First-principles data

| Formula | Symmetry | System | Theory | Remark | Result |
|---|---|---|---|---|---|
| Ga6SbIO14F2 | C2/m | (010) surface | G₀W₀@r2SCAN, with the vacuum from r2SCAN | - | ionisation energy by G0W0 9.70 eV; electron affinity by G0W0 6.46 eV |
| chromium tantalum rhenium oxide (CrTa2Re2O15) | P-1, no. 2 | (001)-oriented surface | band alignment in G0W0 (on r2SCAN's bands) | the crystal distorts in a learned potential | ionisation energy by G0W0 9.80 eV; electron affinity by G0W0 at the most stable face 7.23 eV |
| MgZnO2 | Pmc21 | (010) surface | band alignment in G0W0 (on r2SCAN's bands) | - | ionisation energy by G0W0 8.32 eV; electron affinity by G0W0 at the most stable face 3.58 eV |
| SnMoO4F2 | P-1 | (001) surface | band alignment in G0W0 (on r2SCAN's bands) | - | ionisation energy by G0W0 10.86 eV; electron affinity by G0W0 at the most stable face 5.54 eV |
| LiTlBa2Mg4W2O8(PO4)4 | C2/m, no. 12 | (100)-oriented surface | band alignment in G0W0 (on r2SCAN's bands) | - | ionisation energy by G0W0 8.20 eV; electron affinity by G0W0 at the most stable face 2.89 eV |
| indium chromium niobium oxide (InCrNbO7) | P-1, no. 2 | (010)-oriented surface | band alignment in G0W0 (on r2SCAN's bands) | about 1.0 eV more on a face of like energy | ionisation energy by G0W0 9.02 eV; electron affinity by G0W0 at the most stable face 4.18 eV |
| Li2MgB4C4 | C2/m, no. 12 | (001)-oriented surface | band alignment in G0W0 (on r2SCAN's bands) | a learned potential puts a cut that couldn't be used 0.17 J/m² lower | ionisation energy by G0W0 4.70 eV; electron affinity by G0W0 at the most stable face 2.76 eV |
| CsKSe2 | Pmc21 | (010) surface | band alignment in G0W0 (on r2SCAN's bands) | - | ionisation energy by G0W0 3.68 eV; electron affinity by G0W0 at the most stable face 0.62 eV |
| ordered CsGa0.5Al0.5Te2 | C2/c, no. 15 | (001)-oriented surface | band alignment in G0W0 (on r2SCAN's bands) | - | ionisation energy by G0W0 5.47 eV; electron affinity by G0W0 at the most stable face 2.38 eV |
| Cd(OH)Cl | P-3m1 | (0001) surface | band alignment in G0W0 (on r2SCAN's bands) | - | ionisation energy by G0W0 9.77 eV; electron affinity by G0W0 at the most stable face 5.33 eV |
| Pt4Br7F9 | P2 | (010) surface | band alignment in G0W0 (on r2SCAN's bands) | from the mean of two unlike faces | ionisation energy by G0W0 9.06 eV; electron affinity by G0W0 at the most stable face 6.42 eV |
| InBrF2 | Cc | (010) surface | band alignment in G0W0 (on r2SCAN's bands) | - | ionisation energy by G0W0 10.18 eV; electron affinity by G0W0 at the most stable face 5.97 eV |